crystal  case  functional  remark  result
an N dangling bond (backed by three Ga) near the interface of SiO2 on the polar faces of Al0.25Ga0.75N  0.9 Å into the Al0.25Ga0.75N from interface 2, the N face, (000-1), of Al0.25Ga0.75N against SiO2, total charge 0, reaction: N• + H2 → N-H + H  r2SCAN + harmonic transition-state theory  one path at one site in one model; a route with other bond changes is lower; a higher saddle may be missing; only H's modes are counted; no tunnelling; not checked against measurements  forward kinetic isotope effect, k$_{H}$/k$_{D}$, at 125 °C 1.1; forward kinetic isotope effect, k$_{H}$/k$_{D}$, at 400 °C 1.3; k$_{r}$,H/k$_{r}$,D at 125 °C 0.9; k$_{r}$,H/k$_{r}$,D at 400 °C 1.1
Si(001) surface covered with Si$_{2}$N$_{2}$O  Si dangling bond (backed by three Si, a centre of the Pb family) near the interface, 0.8 Å into the Si from interface 1, total charge 0, reaction: Si-H → bare Si + H in a nearby bond  r2SCAN + harmonic transition-state theory  one path at one site in one model; more than one step, with one saddle converged; only H's modes are counted; no tunnelling; the same calculation in HSE06 missed its lab check  forward kinetic isotope effect, k$_{H}$/k$_{D}$, at 125 °C 2.1; forward kinetic isotope effect, k$_{H}$/k$_{D}$, at 400 °C 1.7; k$_{r}$,H/k$_{r}$,D at 125 °C 1.8; k$_{r}$,H/k$_{r}$,D at 400 °C 1.6
O vacancy near the amorphous HfO$_{2}$/amorphous InGaZnO$_{4}$ interface  2.0 Å into the amorphous InGaZnO4 from interface 2, total charge +1, reaction: H in the O vacancy → the vacancy + H on a nearby anion  r2SCAN + harmonic transition-state theory  one path at one site in one model; the reactants have a lower arrangement; only H's modes are counted; no tunnelling; not checked against measurements  forward kinetic isotope effect, k$_{H}$/k$_{D}$, at 125 °C 1.9; forward kinetic isotope effect, k$_{H}$/k$_{D}$, at 400 °C 1.6
O vacancy near the amorphous HfO$_{2}$/amorphous In$_{3}$GaZn$_{2}$O$_{8}$ interface  1.2 Å into the amorphous In3GaZn2O8 from interface 1, total charge 0, reaction: the O vacancy + H2 → 2 H on its cations  r2SCAN + harmonic transition-state theory  one path at one site in one model; only H's modes are counted; no tunnelling; not checked against measurements  forward kinetic isotope effect, k$_{H}$/k$_{D}$, at 125 °C 2.1; forward kinetic isotope effect, k$_{H}$/k$_{D}$, at 400 °C 1.9; k$_{r}$,H/k$_{r}$,D at 125 °C 1.1; k$_{r}$,H/k$_{r}$,D at 400 °C 1.2
ordinary oxygen site in the vicinity of the interface of amorphous HfO$_{2}$ on amorphous In$_{2}$O$_{3}$  1.6 Å into the amorphous In2O3 from interface 2, total charge +1, reaction: O-H → H on another O, sought towards the channel's middle  r2SCAN + harmonic transition-state theory  one path at one site in one model; the reactants have a lower arrangement; only H's modes are counted; no tunnelling; not checked against measurements  forward kinetic isotope effect, k$_{H}$/k$_{D}$, at 125 °C 3.8; forward kinetic isotope effect, k$_{H}$/k$_{D}$, at 400 °C 2.4
a Si dangling bond (backed by three O) near the interface of SiO2 on Si0.75Ge0.25(001) strained to Si  3.6 Å into the amorphous SiO2 from interface 2, total charge +1, reaction: Si-H + H on an anion → bare Si + H2  r2SCAN + harmonic transition-state theory  one path at one site in one model; only H's modes are counted; no tunnelling; the same calculation in HSE06 missed its lab check  forward kinetic isotope effect, k$_{H}$/k$_{D}$, at 125 °C 4.1; forward kinetic isotope effect, k$_{H}$/k$_{D}$, at 400 °C 2.5; k$_{r}$,H/k$_{r}$,D at 125 °C 1.7; k$_{r}$,H/k$_{r}$,D at 400 °C 1.8
an O vacancy near the interface of amorphous SiO2 on amorphous InGaZnO4  2.2 Å into the amorphous InGaZnO4 from interface 1, total charge 0, reaction: the O vacancy + H2 → 2 H on its cations  r2SCAN + harmonic transition-state theory  one path at one site in one model; may include a change elsewhere in the stack; only H's modes are counted; no tunnelling; not checked against measurements  forward kinetic isotope effect, k$_{H}$/k$_{D}$, at 125 °C 3.4; forward kinetic isotope effect, k$_{H}$/k$_{D}$, at 400 °C 2.5; k$_{r}$,H/k$_{r}$,D at 125 °C 1.9; k$_{r}$,H/k$_{r}$,D at 400 °C 1.6
near-interface Si dangling-bond defect backed by one Si and two O in SiO$_{2}$ on Si(110)  1.4 Å into the amorphous SiO2 from interface 1, total charge 0, reaction: Si• + HF → Si-F + H  r2SCAN + harmonic transition-state theory  one path at one site in one model; the released atom ends up bonded, not free; more than one step, with one saddle converged; only H's modes are counted, with one too many at the saddle; no tunnelling; not checked against measurements  forward kinetic isotope effect, k$_{H}$/k$_{D}$, at 125 °C 1.1; forward kinetic isotope effect, k$_{H}$/k$_{D}$, at 400 °C 1.1; k$_{r}$,H/k$_{r}$,D at 125 °C 0.4; k$_{r}$,H/k$_{r}$,D at 400 °C 0.6